formula & case & method & remark & result \\
\hline
ClF3 adsorbed on the α-cristobalite SiO2 (101) surface (4.9 single silanols nm⁻²) & molecular adsorption, coverage 0.61 nm⁻² & r2SCAN+rVV10 & at best metastable, as a reacted form is lower in r2SCAN+rVV10 & deformation energy of the substrate 0.23 eV; E(adsorbate in adsorbed geometry) − E(relaxed free adsorbate) 0.13 eV; interaction energy between the distorted adsorbate and distorted surface -1.06 eV; nonlocal vdW term of the adsorption energy -0.18 eV; change in zero-point energy upon adsorption 0.02 eV; highest harmonic ν̃ of the adsorbate 713 cm^-1 \\
MeOH adsorbed on bare rutile SnO2(110) & molecular adsorption, coverage 0.78 nm⁻² & r2SCAN+rVV10 & - & deformation energy of the substrate 0.37 eV; E(adsorbate in adsorbed geometry) − E(relaxed free adsorbate) 0.37 eV; interaction energy between the distorted adsorbate and distorted surface -2.65 eV; nonlocal vdW term of the adsorption energy -0.25 eV; change in zero-point energy upon adsorption 0.02 eV; highest harmonic ν̃ of the adsorbate 3140 cm^-1 \\
N2 on NH-covered TiN(111) (θ = 1 ML NH, next-layer N sites) & molecular adsorption, coverage 1.08 nm⁻² & r2SCAN+rVV10 & an idealized termination & deformation energy of the substrate 0.00 eV; E(adsorbate in adsorbed geometry) − E(relaxed free adsorbate) 0.00 eV; interaction energy between the distorted adsorbate and distorted surface -0.12 eV; nonlocal vdW term of the adsorption energy -0.09 eV; change in zero-point energy upon adsorption 0.01 eV; highest harmonic ν̃ of the adsorbate 2398 cm^-1 \\
SOCl2 adsorbate on a bare m-ZrO2(-111) slab & molecular adsorption, coverage 0.75 nm⁻² & r2SCAN+rVV10 & at best metastable, as a reacted form is lower in r2SCAN+rVV10 & deformation energy of the substrate 1.33 eV; E(adsorbate in adsorbed geometry) − E(relaxed free adsorbate) 1.13 eV; interaction energy between the distorted adsorbate and distorted surface -3.70 eV; nonlocal vdW term of the adsorption energy -0.37 eV; change in zero-point energy upon adsorption 0.03 eV; highest harmonic ν̃ of the adsorbate 1033 cm^-1 \\
adsorbed (CH3)3Ga on a bare InP(110) surface & molecular adsorption, coverage 0.68 nm⁻² & r2SCAN+rVV10 & at best metastable, as a reacted form is lower in r2SCAN+rVV10 & deformation energy of the substrate 0.16 eV; E(adsorbate in adsorbed geometry) − E(relaxed free adsorbate) 0.47 eV; interaction energy between the distorted adsorbate and distorted surface -1.87 eV; nonlocal vdW term of the adsorption energy -0.37 eV \\
TaF5 on clean Ir(111) & molecular adsorption, coverage 0.98 nm⁻² & r2SCAN+rVV10 & - & deformation energy of the substrate 0.09 eV; E(adsorbate in adsorbed geometry) − E(relaxed free adsorbate) 1.78 eV; interaction energy between the distorted adsorbate and distorted surface -2.83 eV; nonlocal vdW term of the adsorption energy -0.52 eV; change in zero-point energy upon adsorption 0.00 eV; highest harmonic ν̃ of the adsorbate 689 cm^-1 \\
hexafluorobutadiene adsorbed on bare Mo(110) & molecular adsorption, coverage 0.89 nm⁻² & r2SCAN+rVV10 & at best metastable, as a reacted form is lower in r2SCAN+rVV10 & deformation energy of the substrate 0.25 eV; E(adsorbate in adsorbed geometry) − E(relaxed free adsorbate) 4.78 eV; interaction energy between the distorted adsorbate and distorted surface -8.30 eV; nonlocal vdW term of the adsorption energy -0.68 eV \\
GaMe3 adsorbed on Si0.5Ge0.5(100)-(2×1), with one Cl on each dimer atom & molecular adsorption, coverage 0.82 nm⁻² & r2SCAN+rVV10 & one random arrangement of the alloy; at best metastable, as a reacted form is lower in r2SCAN+rVV10 & deformation energy of the substrate 0.01 eV; E(adsorbate in adsorbed geometry) − E(relaxed free adsorbate) 0.01 eV; interaction energy between the distorted adsorbate and distorted surface -0.41 eV; nonlocal vdW term of the adsorption energy -0.24 eV \\
EtCOOH adsorbed on hydroxylated α-Al2O3(0001), with 15.3 bridging OH per nm² & molecular adsorption, coverage 0.73 nm⁻² & r2SCAN+rVV10 & - & deformation energy of the substrate 0.14 eV; E(adsorbate in adsorbed geometry) − E(relaxed free adsorbate) 0.19 eV; interaction energy between the distorted adsorbate and distorted surface -1.37 eV; nonlocal vdW term of the adsorption energy -0.21 eV \\
N2 on O-precovered Ru(0001) (quarter monolayer, hcp hollows, 2×2 periodicity) & molecular adsorption, coverage 0.99 nm⁻² & r2SCAN+rVV10 & - & deformation energy of the substrate 0.07 eV; E(adsorbate in adsorbed geometry) − E(relaxed free adsorbate) 0.02 eV; interaction energy between the distorted adsorbate and distorted surface -1.04 eV; nonlocal vdW term of the adsorption energy -0.18 eV; change in zero-point energy upon adsorption 0.06 eV; highest harmonic ν̃ of the adsorbate 2228 cm^-1 \\
SiMe2Cl2 adsorbed on bare anatase TiO2(101) & molecular adsorption, coverage 0.86 nm⁻² & r2SCAN+rVV10 & at best metastable, as a reacted form is lower in r2SCAN+rVV10 & deformation energy of the substrate 0.06 eV; E(adsorbate in adsorbed geometry) − E(relaxed free adsorbate) 0.03 eV; interaction energy between the distorted adsorbate and distorted surface -0.94 eV; nonlocal vdW term of the adsorption energy -0.40 eV \\
pyrrole adsorbed on bare monoclinic WO3(001) & molecular adsorption, coverage 0.92 nm⁻² & r2SCAN+rVV10 & - & deformation energy of the substrate 0.19 eV; E(adsorbate in adsorbed geometry) − E(relaxed free adsorbate) 0.08 eV; interaction energy between the distorted adsorbate and distorted surface -1.22 eV; nonlocal vdW term of the adsorption energy -0.40 eV \\
N2O adsorbate on a bare m-HfO2(-111) slab & molecular adsorption, coverage 0.76 nm⁻² & r2SCAN+rVV10 & - & deformation energy of the substrate 0.04 eV; E(adsorbate in adsorbed geometry) − E(relaxed free adsorbate) 0.01 eV; interaction energy between the distorted adsorbate and distorted surface -0.62 eV; nonlocal vdW term of the adsorption energy -0.17 eV; change in zero-point energy upon adsorption 0.03 eV; highest harmonic ν̃ of the adsorbate 2369 cm^-1 \\
In(NMe2)3 adsorbed on bare bixbyite In2O3(111) & molecular adsorption, coverage 0.56 nm⁻² & r2SCAN+rVV10 & - & deformation energy of the substrate 0.68 eV; E(adsorbate in adsorbed geometry) − E(relaxed free adsorbate) 0.62 eV; interaction energy between the distorted adsorbate and distorted surface -5.34 eV; nonlocal vdW term of the adsorption energy -0.99 eV \\
HCl on clean Nb(110) & molecular adsorption, coverage 0.81 nm⁻² & r2SCAN+rVV10 & at best metastable, as a reacted form is lower in r2SCAN+rVV10 & deformation energy of the substrate 0.07 eV; E(adsorbate in adsorbed geometry) − E(relaxed free adsorbate) 0.00 eV; interaction energy between the distorted adsorbate and distorted surface -0.43 eV; nonlocal vdW term of the adsorption energy -0.15 eV; change in zero-point energy upon adsorption 0.02 eV; highest harmonic ν̃ of the adsorbate 2748 cm^-1 \\
ZnEt2 adsorbed on GaN(0001), with OH on three in four of the top Ga atoms and H2O on the rest & coverage 0.95 per nm², intact & r2SCAN+rVV10 & the slab has an unscreened polarization field; the surface is metastable, as it has a lower form & deformation energy of the substrate 0.53 eV; E(adsorbate in adsorbed geometry) − E(relaxed free adsorbate) 0.82 eV; interaction energy between the distorted adsorbate and distorted surface -2.01 eV; nonlocal vdW term of the adsorption energy -0.41 eV \\
HfCl4 adsorbed on hydroxylated hexagonal La2O3(0001), with 10.0 OH per nm² & coverage 0.83 per nm², intact & r2SCAN+rVV10 & one of several forms of this termination; the surface is metastable, as it has a lower form; a bond of the surface opens & deformation energy of the substrate 2.65 eV; E(adsorbate in adsorbed geometry) − E(relaxed free adsorbate) 2.26 eV; interaction energy between the distorted adsorbate and distorted surface -8.84 eV; nonlocal vdW term of the adsorption energy -0.59 eV; change in zero-point energy upon adsorption 0.02 eV; highest harmonic ν̃ of the adsorbate 308 cm^-1 \\
clean p(2×2) Ge(100) with tilted (buckled) surface dimers and adsorbed Co(CO)3(NO) & molecular adsorption, coverage 0.78 nm⁻² & r2SCAN+rVV10 & - & deformation energy of the substrate 0.48 eV; E(adsorbate in adsorbed geometry) − E(relaxed free adsorbate) 1.42 eV; interaction energy between the distorted adsorbate and distorted surface -2.99 eV; nonlocal vdW term of the adsorption energy -0.39 eV \\
SiF4 adsorbed on bare θ-TaN(0001), ending in Ta & coverage 1.12 per nm², intact & r2SCAN+rVV10 & the surface is metastable, as it has a lower form; at best metastable, as a reacted form is lower in r2SCAN+rVV10 & deformation energy of the substrate 0.19 eV; E(adsorbate in adsorbed geometry) − E(relaxed free adsorbate) 3.67 eV; interaction energy between the distorted adsorbate and distorted surface -5.09 eV; nonlocal vdW term of the adsorption energy -0.37 eV; change in zero-point energy upon adsorption -0.02 eV; highest harmonic ν̃ of the adsorbate 927 cm^-1 \\
BH3 adsorbed on β-Si3N4(0001) with 6.0 NH2 and 6.0 NH per nm² & coverage 0.67 per nm², intact & r2SCAN+rVV10 & - & deformation energy of the substrate 0.33 eV; E(adsorbate in adsorbed geometry) − E(relaxed free adsorbate) 0.77 eV; interaction energy between the distorted adsorbate and distorted surface -2.86 eV; nonlocal vdW term of the adsorption energy -0.12 eV; change in zero-point energy upon adsorption 0.14 eV; highest harmonic ν̃ of the adsorbate 2451 cm^-1 \\
adsorbed O3 on a bare α-MoO3 (010) surface & molecular adsorption, coverage 0.77 nm⁻² & r2SCAN+rVV10 & - & deformation energy of the substrate 0.02 eV; E(adsorbate in adsorbed geometry) − E(relaxed free adsorbate) 0.00 eV; interaction energy between the distorted adsorbate and distorted surface -0.28 eV; nonlocal vdW term of the adsorption energy -0.15 eV; change in zero-point energy upon adsorption 0.03 eV; highest harmonic ν̃ of the adsorbate 1240 cm^-1 \\
tBuNH2 adsorbed on Si(100)-(2×1), with one H on each dimer atom & molecular adsorption, coverage 0.85 nm⁻² & r2SCAN+rVV10 & - & deformation energy of the substrate 0.01 eV; E(adsorbate in adsorbed geometry) − E(relaxed free adsorbate) 0.00 eV; interaction energy between the distorted adsorbate and distorted surface -0.33 eV; nonlocal vdW term of the adsorption energy -0.20 eV \\
SiH3(NMe2) adsorbed on a free monolayer of MoS2 & molecular adsorption, coverage 0.72 nm⁻² & r2SCAN+rVV10 & - & deformation energy of the substrate 0.00 eV; E(adsorbate in adsorbed geometry) − E(relaxed free adsorbate) 0.01 eV; interaction energy between the distorted adsorbate and distorted surface -0.46 eV; nonlocal vdW term of the adsorption energy -0.32 eV \\
H2O2 on bare CoSi2(111) terminated by a Si-Co-Si trilayer & molecular adsorption, coverage 0.91 nm⁻² & r2SCAN+rVV10 & at best metastable, as a reacted form is lower in r2SCAN+rVV10 & deformation energy of the substrate 0.36 eV; E(adsorbate in adsorbed geometry) − E(relaxed free adsorbate) 0.03 eV; interaction energy between the distorted adsorbate and distorted surface -0.73 eV; nonlocal vdW term of the adsorption energy -0.18 eV; change in zero-point energy upon adsorption 0.03 eV; highest harmonic ν̃ of the adsorbate 3636 cm^-1 \\